First-principles data

crystal, space group, case, theory, remark, result
gas-phase ion-pair dissociation e⁻ + GeBrI2 → GeBrI⁺ + I⁻ + e⁻, -, -, r2SCAN-D4//ωB97X-D3(BJ), not checked against measurements, thermochemical threshold energy at 0 K 7.28 eV
diamond-cubic Ge, Fd-3m, "Li on Ge's site, charge -1, 2 unpaired electrons", hybrid DFT (HSE06), "rough, as its electronic state depends on the k-points; rough, as an atom is too loosely held to be harmonic", on-site force constant of Li (softest direction) 3.8 eV/Å²; on-site force constant of Li (intermediate direction) 3.8 eV/Å²; on-site force constant of Li (stiffest direction) 5.7 eV/Å²
4H-SiC, P63mc, "La on C's site, on the 2b site with 4 Si neighbours at a mean 1.88 Å", DFT (r2SCAN), this charge state isn't settled, "distance from the La atom to its nearest neighbour, Si (charge +5) 2.59 Å; displacement of the La atom from the lattice site (charge +5) 0.44 Å; distance from the La atom to its nearest neighbour, Si (charge +3) 2.49 Å; displacement of the La atom from the lattice site (charge +3) 0.91 Å; distance from the La atom to its nearest neighbour, Si (charge +2) 2.61 Å; displacement of the La atom from the lattice site (charge +2) 0.66 Å"
amorphous oxide with a metal composition of In:Ga:Zn = 2:1:1, -, "O atom (bonded to 3 In and 1 Zn; to 3 In without the defect; 3.72 Å from the defect) at an O vacancy holding one H (charge +1; as H on metal; the missing O was bonded to 1 In, 1 Ga and 2 Zn; nearest metals In at 1.9 Å, Zn at 2.0 Å, Zn at 2.1 Å, Ga at 2.2 Å and Ga at 3.6 Å)", LAK on r2SCAN geometries, such values missed their lab check; a learned potential made the glass, quadrupole coupling C_Q of ¹⁷O 3.80 MHz
CH3C(O)NC adsorbed on Co(0001), -, -, r2SCAN+rVV10//rev-vdW-DF2, the same calculation in rev-vdW-DF2 missed its lab check, "formation energy (against CH4(g), NH3(g), H2O(g) and H2(g)) 4.29 eV"
chlorinated monoclinic HfO2(-111) surface at a Cl coverage of 9.2 nm⁻², -, "ligand transfer Cl* + Hhfac → hfac* + HCl, which hands hfac to a top Hf atom (originally bonded to 4 O and 3 Cl), surface unit cell of 1.31 nm²", HSE06-D3(BJ)//r2SCAN+rVV10, not checked against measurements; includes the strain of a crowded layer, adsorption energy before reaction (negative if bound) -0.53 eV
an O vacancy in amorphous In-Ga-Zn oxide (In:Ga:Zn = 2:1:2), -, 161-atom sample no. 3, HISS, a learned potential made the glass; not checked against measurements, "transition level below conduction band (+2/0, between each charge's most stable site) -0.03 eV"
InGaZnO4, "P2/m, No. 10", "vacancy–W defect pair (VIn–WIn), chemically ordered cations, lowest-energy relaxed structure in each charge state", hybrid DFT (HSE06), not checked against measurements, transition level above valence band (0/-1) 2.96 eV; pressure coefficient of the transition level's height above the valence band (0/-1) -19 meV/GPa; pressure coefficient of the transition level's depth below the conduction band (0/-1) 42 meV/GPa
amorphous oxide with a metal composition of In:Ga:Zn = 5:1:3, -, "8 Ga atoms, pristine structure from quench run 3", DFT (r2SCAN), not checked against measurements; a learned potential made the glass, standard deviation over atoms of the initial-state Ga 1s shift 0.22 eV; lowest initial-state Ga 1s binding-energy shift (relative to their mean) -0.43 eV; highest initial-state Ga 1s binding-energy shift (relative to their mean) 0.24 eV
gas-phase ligand exchange between TiI4 and Si2H6 to form TiHI3 and SiH3SiH2I, -, -, r2SCAN-D4//ωB97X-D3(BJ), not checked against measurements, reaction enthalpy at 298 K 102.3 kJ/mol
"polar orthorhombic HfO2 containing Ce on 6.25% of the cation sites in a planar arrangement, adjacent cation planes normal to the b axis being filled in turn", -, "cell and ions relaxed to zero stress, Hf30Ce2O64 cell, single-domain state, 1 along the long axis, 3 along P measured from the fluorite phase", DFT (r2SCAN), not checked against measurements, elastic constant C44 94 GPa; elastic constant C55 88 GPa; elastic constant C66 128 GPa
the gas-phase reaction Lu(OMe)3 → LuH(OMe)2 + HCHO, -, -, ωB97M-V//PBE0-D3(BJ), not checked against measurements; the saddle lies below the separated products, activation enthalpy at 298 K (one step) 163.3 kJ/mol; Gibbs energy of activation at 298 K and 1 bar (one step) 169 kJ/mol; Gibbs energy of activation at 500 K and 1 bar (one step) 172 kJ/mol; Gibbs energy of activation at 700 K and 1 bar (one step) 174 kJ/mol
atomic Cl coadsorbed with 16.5 preadsorbed Si atoms per nm² on Ir(111), -, 1.03 nm² surface supercell, rev-vdW-DF2, this method missed its lab check on clean surfaces; the layer has a lower arrangement that the search missed; the layer is metastable, adsorption energy (negative if bound) -3.80 eV; change in adsorption energy from the clean surface (positive if weaker) -0.58 eV
gas-phase ion-pair formation e⁻ + Nb(NtBu)(NEt2)3 → Nb(NtBu)(NEt2)2⁻ + NEt2⁺ (rearranged) + e⁻, -, -, PBE0-D3(BJ)//ωB97X-D3(BJ), not checked against measurements, thermochemical threshold energy at 0 K 8.31 eV
α-quartz SiO2(0001) with 9.7 geminal silanols per nm², -, "etch step (*O)2SiF(OH) + HF(g) + NH3(g) → (*O)2SiF2 + H2O(g) + NH3(g) (HF replacing OH, with NH3 as the proton's relay), 1.44 nm² cell", RPBE//r2SCAN+rVV10, r2SCAN+rVV10 missed its lab check on barriers; a higher saddle may lie on the way; the saddle covers only a later part of the step; the saddle may be that of another motion, transition-state energy (relative to the separated reactants) -0.05 eV
alpha-Al2O3, "R-3c, No. 167", "Au atom occupying an Al lattice site (AuAl), charge +2, atom: Al with 6 O at 1.80 to 2.10 Å, 2.8 Å from the defect", PBEsol ΔSCF on r2SCAN geometries, "such values missed their lab check, which had only other elements", core-level Al 2p binding-energy shift (relative to the perfect crystal) 1.17 eV
diamond cubic Si, "Fd-3m, No. 227", "C–Ga defect pair (C(i)–Ga(Si)), spin-polarized, total moment 1 μB at charge state 0 and 0 μB at charge state -1, not the lowest-energy structure but a metastable one at charge state 0", DFT (r2SCAN), "such barriers missed their lab check, and real ones can be far lower", classical capture barrier from the configuration-coordinate curves (electron capture at charge 0) 0.18 eV; Marcus capture barrier (electron capture at charge 0) 0.16 eV; Marcus capture barrier (hole capture at charge -1) 0.40 eV
N occupying the oxygen site in amorphous 4:2:3 In-Ga-Zn oxide, -, "original O-site coordination: Ga, Zn and In at 1.83, 2.03 and 2.18 Å, respectively", DD-PBE0, "a learned potential made the glass; not checked against measurements, and a related check on crystals missed; a single hole may be bound too weakly; one site in one model", transition level below conduction band (+1/0) 1.04 eV; transition level below conduction band (0/-1) 0.68 eV; transition level above valence band (+1/0) 1.95 eV; transition level above valence band (0/-1) 2.32 eV
C2* decomposition to 2 C* over NiAl(110) with mixed Al–Ni termination, -, -, harmonic transition-state theory on r2SCAN+rVV10//rev-vdW-DF2, the same calculation in rev-vdW-DF2 missed its lab check on barriers; a much lower path may exist, "log10 of the forward rate constant in s⁻¹ (200 °C) -8.0; log10 of the forward rate constant in s⁻¹ (300 °C) -4.3; log10 of the forward rate constant in s⁻¹ (400 °C) -1.7; log10 of the backward rate constant in s⁻¹ (300 °C, per site at unit coverages) -2.5"
layered hexagonal (held flat) AlN with Ca on 16.7% of the cation sites and V on 8.33% of the cation sites, -, "stress-free, one quasi-random Al36Ca8V4N48 cell", DFT (r2SCAN), not checked against measurements, energy relative to the wurtzite phase 239.5 meV per formula unit
decomposition of adsorbed Al(acac) to adsorbed Al and adsorbed acac on the (111) surface of nickel, -, acac: acetylacetonate, rev-vdW-DF2, this method missed its lab check, activation barrier from the adsorbed reactant 1.71 eV
gas-phase CO⁺ formation via e⁻ + Mo(CO)6 → Mo(CO)5 + CO⁺ + 2e⁻, -, -, PBE0-D3(BJ)//ωB97X-D3(BJ), not checked against measurements, thermochemical threshold energy at 0 K 15.71 eV
bare TiN(100), -, "reaction Ru(dmbd)(CO)3 → Ru(CO)3* + dmbd* (Ru(dmbd)(CO)3 = tricarbonyl(2,3-dimethylbutadiene)ruthenium) at a full inhibitor layer of ethanol (bound by EtOH → C2H5O* + ½ H2; 6.7 per nm²), less one molecule per cell,, 1.78 nm² cell", r2SCAN+rVV10, not checked against measurements, reaction energy (from the separated reactants to the adsorbed products) 1.60 eV
"SiMe3(OMe) adsorbed on Ru(0001), with a quarter layer of O in hcp hollows (2×2)", -, 0.99 intact molecules per nm², rev-vdW-DF2, -, shortest bond from adsorbate H to surface Ru 2.07 Å